α-cristobalite SiO2(101) with 4.9 single silanols per nm², band of the bend of CH bonded to two C and Hf (the 4th highest in wavenumber of 5 such; 2 modes per cell) at the reacting site before the step O-Hf(C5H5)(NMe2)2* → O-HfH(C5H5)(NMe2)* + MeN=CH2 (earlier: HfCp(NMe2)3 binds at O-H and loses NMe2 as HNMe2), 1.6 nm² cell by rev-vdW-DF2 (remark: not checked against measurements) -> IR intensity per cell with the field normal to the surface 0.7 km/mol
otherwise H-saturated Si(110) surface, band of the bend of SiH bonded to three Si (4 modes per cell) at the reacting site before the step SiH2Cl2(g) → SiH2Cl* + Cl* (at two bonded surface atoms (bare Ge and bare Ge)), 1.3 nm² supercell by DFT (PBEsol) (remark: not checked against measurements) -> IR intensity per cell with the field normal to the surface 1.6 km/mol
β-Si3N4(0001) with NH2 and NH coverages of 6.0 and 6.0 nm⁻², band of the antisymmetric Mo-F stretch of F bonded to Mo (mixed with the wag of NH2 bonded to Si; motion of the slab's own bonds; 5 modes per cell) at the reacting site before the step N-MoF5* + NH3 → N-MoF4(NH2)* + HF (earlier: MoF6 binds at N-H and loses F as HF; one surface proton had also moved), 1.5 nm² supercell by rev-vdW-DF2 (remark: not checked against measurements; less sure, as it couples to atoms that were held) -> IR intensity per cell with the field normal to the surface 61 km/mol